Simulation summary

[HSE06 hybrid DFT] Ge (germanium), substitutional sulfur complexed with substitutional aluminum, at the measured lattice, charge 0, spin 1/2, about C3v symmetry, nucleus: Ge with 4 Ge at 2.45 to 2.46 Å, 2.45 Å from the atom with the most spin, mean of 6 alike (remark: the cell is far too small for this state; sensitive to the k-mesh; the isotropic part lacks core polarization): a_iso(⁷³Ge) = -5.50 MHz, ⁷³Ge axial hyperfine parameter b (defined by A∥ = a + 2b) = -0.43 MHz
[ωB97M-V/C-PCM//B3LYP-D4] Si–H bond cleavage in the silicon cluster model Si(SiH3)3-H by OH⁻ in aqueous solution, extra explicit waters: 2, etchant: 1 M, mechanism: associative (remark: this method missed its lab check): ΔG‡(25 °C, largest rise from reactants or any earlier minimum) = 56.6 kJ/mol, log10 of the per-bond transition state theory rate in s⁻¹ at 25 °C in 1 M etchant = 2.9
[r2SCAN+rVV10] MoCl5 adsorbed on bare wurtzite-phase ZnO(10-10), not dissociated, surface concentration 0.75E14 cm-2 (remark: a bond of the surface opens): substrate deformation energy E_def,sub = 4.69 eV, molecular deformation energy on adsorption = 4.35 eV, interaction energy (E_int) of the distorted fragments, adsorbate and surface = -12.79 eV, nonlocal correlation contribution to the adsorption energy (dispersion) = -0.66 eV, ΔZPE of adsorption = 0.04 eV, highest harmonic ν̃ of the adsorbate = 652 cm-1
[r2SCAN meta-GGA] 4H-SiC (P63mc), C on Si's site next to F on C's site, on the hexagonal site of Si and the quasi-cubic site of C, net spin 0 μB at charge +3 and 1 μB at charge +2, in a metastable form at charge +3 (remark: this method missed its lab check): (3+/2+) thermodynamic transition level above the valence band edge = 0.47 eV, (3+/2+) thermodynamic transition level below the conduction band edge = 2.14 eV
[binary-encounter-Bethe (BEB) theory on G0W0 levels//ωB97X-D3(BJ)] gaseous Sn(tBu)(NMe2)3, name: (tert-butyl)tris(dimethylamido)tin (remark: not checked against measurements): peak position of the electron-impact ionization cross section = 71 eV
[r2SCAN on r2SCAN+rVV10 geometries] RuAl(110) (clean surface), Ru atom (bonded to 6 C, and to 2 Ru and 2 Al of the surface) of intact adsorbed RuCp2, adsorbate coverage of 1.00 per nm² (remark: partly dissociated, with a bond stretched by over 18%; at best metastable, as a reacted form is lower): Bader atomic charge q(Ru) in the electronic ground state = -0.15 e, atoms-in-molecules (AIM) charge on Ru with the core vacancy present and its charge counted = -0.38 e, adsorbate Bader electron gain in the core-hole state (overstates charge transfer) = 1.06
[harmonic transition-state theory on rev-vdW-DF2] RhCl2(ads) → RhCl(ads) + Cl(ads) on Rh(211) at a P precoverage of 3.7 nm⁻², slab cell with a surface area of 1.07 nm² (remark: this method missed its lab check on clean surfaces' barriers): log10(k1/s⁻¹), forward step, T = 200 °C = 11.9, log10(k1/s⁻¹), forward step, T = 300 °C = 12.0, log10(k1/s⁻¹), forward step, T = 400 °C = 12.0, log10 of the reverse reaction rate per site in s⁻¹ at unit coverages and 300 °C = 8.3
[B2GP-PLYP-D3(BJ)//ωB97X-D3(BJ)] gas-phase dissociative electron attachment e⁻ + Zr(SiH3)(NMe2)3 → Zr(NMe2)3⁻ + SiH3 (remark: not checked against measurements): thermochemical threshold at 0 K = 2.74 eV
[r2SCAN molecular dynamics] Si2N2O (disilicon dinitride oxide), primary knock-on nitrogen atom, sinoite structure with c < b < a, coordination 3 Si, 200-atom supercell at 0 K, recoil ≈3° away from [010], 26° from the nearest bond vector, path missing the N atom 2.8 Å ahead by 0.6 Å (remark: this method missed its lab check in oxides; from the kinematics of one head-on collision with a free atom): minimum xenon ion kinetic energy to reach the recoil threshold for any stable defect = 74.6 eV, threshold electron energy for any lasting knock-on damage = 145 keV
[PBEsol on r2SCAN geometries] MoP (molybdenum monophosphide) (P-6m2), vacancy-assisted chromium migration, substitutional on the Mo site, paired with V_Mo: local magnetic moment on Cr in the most stable configuration = 0 μ_B
[HSE06 at r2SCAN's lattice] rutile GeO2 (P42/mnm), Al on Ge's site next to N on O's site, charge +4, C1 symmetry, local vibrational mode: the 2nd highest of 4 found about its light atoms, an asymmetric O-N-O stretch (remark: its lab check passed, but had no case like this; the defect has a further local mode, which wasn't calculated; further local modes may be missing): harmonic vibrational frequency = 1296 cm-1
[PBEsol (partly with r2SCAN force constants) + T-matrix and Boltzmann transport] zinc-blende boron monophosphide, titanium interstitial, 1 × 10^20 defects per cm^3, each with charge +1 and 3 unpaired electrons, no phonon scattering by free carriers (remark: the same calculation in r2SCAN missed its lab check on dopants that give free carriers; leaves out scattering by the defect's spin or reorientation): lattice thermal conductivity κL at 300 K with the defect modeled as a massless force-constant perturbation = 261 W/(m K)